{"formula": "monoclinic SnGeSi4O12", "sg": "C2", "case": "at a pressure of 8 GPa", "xc": "PBEsol", "longest distance from Si to its first shell of neighbours [Å]": 1.640, "change in volume [%]": -16.24}
{"formula": "orthorhombic GeSi3O8", "sg": "Cmmm", "case": "biaxially strained by +0.8% in the (001) plane", "xc": "PBEsol", "longest distance from Si to its first shell of neighbours [Å]": 1.868, "strain normal to the (001) plane [%]": -0.426}
{"formula": "orthorhombic FeNiSi2", "sg": "Pmn2_1", "case": "biaxially strained by -4.5% in the (001) plane", "xc": "PBEsol", "longest distance from Si to its first shell of neighbours [Å]": 2.491, "strain normal to the (001) plane [%]": 4.248}
{"formula": "orthorhombic SiGe", "sg": "Pnma", "xc": "PBE", "longest distance from Si to its first shell of neighbours [Å]": 2.442}
{"formula": "orthorhombic GeSi7", "sg": "Amm2", "xc": "PBEsol", "longest distance from Si to its first shell of neighbours [Å]": 2.389}
{"formula": "orthorhombic TiNbSi2", "sg": "Cmmm", "xc": "PBEsol", "longest distance from Si to its first shell of neighbours [Å]": 2.957}
{"formula": "monoclinic ZrTi3Si3Ge", "sg": "Pm", "case": "biaxially strained by +0.75% in the (010) plane", "xc": "PBEsol", "longest distance from Si to its first shell of neighbours [Å]": 2.874, "strain normal to the (010) plane [%]": -0.564}
{"formula": "monoclinic Ti2PdNiSi4", "sg": "Pm", "case": "ε_[001] = +2.4%, uniaxial", "xc": "PBEsol", "longest distance from Si to its first shell of neighbours [Å]": 3.011, "mean transverse strain [%]": -0.787}
{"formula": "TaWSi4", "sg": "C2/m", "case": "+1.5% uniaxial strain along [100]", "xc": "PBE", "longest distance from Si to its first shell of neighbours [Å]": 2.712, "mean transverse strain [%]": -0.275}
{"formula": "orthorhombic calcium magnesium silicide", "sg": "Pnma", "case": "ε_[001] = +0.8%, uniaxial", "xc": "PBE", "longest distance from Si to its first shell of neighbours [Å]": 3.204, "mean transverse strain [%]": -0.179}
{"formula": "monoclinic SiGe5N8", "sg": "Pm", "case": "biaxially strained by -1% in the (010) plane", "xc": "PBEsol", "longest distance from Si to its first shell of neighbours [Å]": 1.778, "strain normal to the (010) plane [%]": 0.473}
{"formula": "orthorhombic ZrTi7Si8", "sg": "Pmmm", "case": "ε_[100] = +2%, uniaxial", "xc": "PBEsol", "longest distance from Si to its first shell of neighbours [Å]": 2.874, "mean transverse strain [%]": -0.518}